optB88-vdW predicts that Sn2Si3 (R3m) (remark: doubtful: it includes the strain energy of another functional's geometry) has a formation energy per atom of 0.16 eV/atom.
AM05 predicts that Ag2 Cs2 Se1 Te1 (#187) has a min. optical phonon freq. at Γ (imag. as negative) of 36.09 cm-1.
LDA predicts that HfMoPt4 (Pmmm) has a density of states N(E) averaged over approximately E_F ± 0.2 eV of 0.572 states/eV per atom.
LDA gives Al2 Cr3 Mn1 (#99) (at the lattice parameters of Cr3MnGa2) a calculated band gap of 0.00 eV.
r²SCAN predicts that Cd2 Mg4 Se5 Te1 (#1) has a mean interatomic distance between selenium and its 4 nearest neighbouring atoms of 2.612 Å.
SevenNet-l3i5 (machine-learned potential) predicts that H1 K1 Rb2 Te1 (#123) has a second-order elastic constant C44 of 12.72 GPa, a Poisson's ratio ν_H in the Hill approximation of 0.286, an isotropic aggregate V_P of 3.380 km s⁻¹, a polycrystalline shear wave velocity of 1.849 km s⁻¹ and a Θ_D (elastic) of 185.9 K.
PET-OMAD-S (machine-learned potential) predicts that Al1 B5 N6 (#156) has a cell volume per atom of 6.6 Å³/atom.
r2SCAN+SOC predicts that Ba1 In1 La1 Zn3 (#156) has a density of states N(E) averaged over approximately E_F ± 0.4 eV of 0.665 states/eV per atom.
PBEsol predicts that Co1 Ge3 Li3 Ni5 (#44) has a cell volume per atom of 10.9 Å³/atom.
TASK gives YTeF (P4/nmm) a calculated minimum direct band gap of 1.585 eV.
PBEsol gives Al3 As2 In1 P2 (#160) (+1% biaxial strain parallel to (0001)) a static dielectric constant of 12.0.
PBEsol predicts that As1 Lu1 O8 V1 Y1 (#119) has an electron effective mass of 2.12 m_e.
PBEsol gives Au1 F5 Sr1 (#2) (at the lattice parameters of CaAuF5) (remark: doubtful) a calculated band gap of 2.05 eV.
PET-MAD-S 1.6 (machine-learned potential) predicts that As1 Ba2 Ca1 Na3 P2 (#38) has a formation energy per atom of -1.02 eV/atom.
r2SCAN+D3(BJ) predicts that Li1 O2 Sc1 (#122) has a formation energy per atom of -3.08 eV/atom.
PET-OMat-S (machine-learned potential) gives CaYPt2 (P4/mmm) a min. optical phonon freq. at Γ (imag. as negative) of 67.57 cm-1.
AM05 gives Al4 As4 S1 Zn1 (#160) (+1.6% biaxial strain parallel to (0001)) a strain energy per atom of 5.196 meV/atom and an average in-plane normal stress (+ tensile, − compressive) of 2.318 GPa.
PBEsol predicts that O4 Sc1 Ta1 (#13) (at the lattice parameters of ScBiO4) has a static dielectric constant of 39.8.
r²SCAN gives Al6 Ni1 Pt4 Rh1 (#139) a density of states N(E) averaged over approximately E_F ± 0.4 eV of 0.350 states/eV per atom.
BLYP gives YNi2Al3 (P6/mmm) (on the lattice of YPd2Al3) a magnetic moment per atom of 0.00 μ_B/atom.
MACE-MPA-0 (machine-learned potential) gives As3 Ga5 P2 (#119) a min. optical phonon freq. at Γ (imag. as negative) of 62.42 cm-1.
As measured, unstrained Ge1 Mg2 O4 (spinel, Fd-3m) has a refractive index of 1.768 (at 589 nm). HSE06+BSE predicts that Ge1 Mg2 O4 (#227) (+3.6% strain applied along the [001] axis) has a n_BSE(589 nm) of 1.854.
r2SCAN+rVV10 predicts that Li2MgPbSe4 (I-4) has a formation energy per atom of -0.98 eV/atom.
PBEsol gives N3 Sc1 Zr2 (#164) (remark: without LO-TO splitting) a highest-frequency Γ mode without LO–TO splitting of 542 cm-1.